According to our DFT code (PBEsol), Si: the Si(001) surface with 1 N and 1 H added, and 3 Si removed, structure aa93c9 has an energy from the start of -0.59 eV.
According to DFT-r2SCAN, AlLi3Se3 [P1, no. 1] has a volume of 21.1 Å³/atom.
According to r2SCAN+rVV10, the (001) facet of CsGa2Te2Zr2 [I4/mmm, no. 139] has a work function of 2.01 eV.
At the DFT-r2SCAN level, Pd13Zr7 [P4/mmm, no. 123] shows a density of 9.69 g/cm³, an energy above competing phases of 11 meV/atom, a cohesive energy of 5.43 eV/atom and a states at Fermi level of 0.52 per eV per atom.
According to PBE-D3(BJ), LAU-type AlAsO4 at 380 K and 3 bar has an energy above the quartz form of 13.2 kJ/mol per T.
At the DFT-r2SCAN level, GdK5O4 [Pmmn, no. 59] (remark: the magnetic order is undecided) shows a largest atomic moment of 6.81 μB, a magnetisation of 0.37 T and a lead of parallel spins over the best other order of 0.0 meV per magnetic atom.
At the VASP (PBEsol with hybrid band edges) level, SnO:Tl ([Tl] = 10^17.5 cm⁻³, growth temperature 400 °C, anion share 1) (remark: in holes, at the solubility limit) shows a log10 of the doping limit per cm³ of 18.72.
According to DFT-r2SCAN, K3LaO8V2 [C2/m, no. 12] has a density of 3.37 g/cm³, an energy above competing phases of 29 meV/atom and a cohesive energy of 5.53 eV/atom.
At the DFT-r2SCAN level, AsClLi4 [I4_1/amd, no. 141] shows a formation energy of -1.16 eV/atom.
At the vdW-DF3-opt2 level, La2TeI2 [R-3m] shows a volume of 37.8 Å³/atom.
According to our DFT code (PBE), Hf on nitride planes Al·Al·Al·Al·Al·Al·Al·Al·Al·Al on GaN at −1% strain, In in channel plane 2 (remark: planes in order from the GaN) has a sheet density of 31.5 10¹²/cm², a mean barrier height of 1.57 eV, a least buckling of a nitride plane of 0.59 Å, a depth of the electron gas of 3.73 Å and a subband splitting of 0.949 eV.
At the a hydrogen-like model (on r2SCAN's band mass) level, interstitial H in NaInSe2 [R-3m] (remark: a hydrogen-like estimate) shows a defect's donor level, below the conduction-band bottom of 0.02 eV and a defect's deepest level, from the nearer band edge of 0.02 eV.